{"compound": "hydroxylated monoclinic HfO2(-111) surface (2.3 terminal OH/nm², 2.3 bridging OH/nm²)", "system": "O atom (bonded to C, and to Hf of the surface; O-C 1.27 Å, O-surface Hf 2.26 Å) of intact adsorbed Co(CO)3(NO), coverage 0.76 per nm²", "method": "r²SCAN ΔSCF on r²SCAN+rVV10 geometries", "remark": "not checked against measurements; a bond of the surface opens", "core-level O 1s binding-energy shift (relative to O bonded to C in gaseous Co(CO)3(NO)) [eV]": -3.50, "initial-state part of the O 1s shift (relative to O bonded to C in gaseous Co(CO)3(NO)) [eV]": -2.00, "final-state (screening) part of the O 1s shift (relative to O bonded to C in gaseous Co(CO)3(NO)) [eV]": -1.50}